{"compound": "TaMoSSe3", "space_group": "P3m1", "system": "chlorine-on-selenium substitution (ClSe) (site 1 of 3), 8.33% Cl doping, +1% biaxial strain in the (0001) plane", "method": "PBE+D3(BJ)", "lattice constant a [Å]": 3.354, "lattice constant c [Å]": 12.50, "mean distance from the doped site to its 3 nearest neighbours [Å]": 2.576, "change in volume per atom [%]": 0.377}
{"compound": "Ti2HfCN2", "space_group": "P3m1", "system": "neutral hafnium-site vacancy (VHf), pure-element reservoirs, 24-atom supercell", "method": "DFT (LDA)", "remark": "doubtful: it includes the strain energy of another functional's geometry", "defect formation energy [eV]": 6.18}
{"compound": "Zn2InAl3O8", "space_group": "Cm", "system": "neutral Zn interstitial, 28-atom cell, from the pure elements", "method": "DFT (LDA)", "remark": "doubtful: it includes the strain energy of another functional's geometry", "defect formation energy [eV]": 3.67}
{"compound": "Li2MgTl", "space_group": "Fm-3m", "system": "(110) surface, 4.7 Å film", "method": "PW91", "remark": "doubtful: it includes the strain energy of another functional's geometry", "surface energy [J/m²]": 0.51}